Task: estimate the r2SCAN result for the Co_Ni substitutional defect at the Σ11 (113) symmetric [1-10]-tilt grain boundary in fluorite NiSi2 (solute coverage of one atom per 0.72 nm²) (remark: not checked against measurements).
Answer: E_seg,min (from a substitutional site in bulk NiSi2, negative if bound) 0.23 eV

Task: estimate the r2SCAN result for the Mn_Ni substitutional defect at the coincidence interface of NiSi2(111) terminated by Si and TiN(111) terminated by Ti (one solute atom per 0.88 nm², with TiN strained -2.8% and -2.8% to fit a 7:12 surface-cell match at 10.9° rotation) (remark: not checked against measurements; an idealized interface, with no sites tried inside the TiN).
Answer: E_seg,min (from a substitutional site in bulk NiSi2, negative if bound) 0.61 eV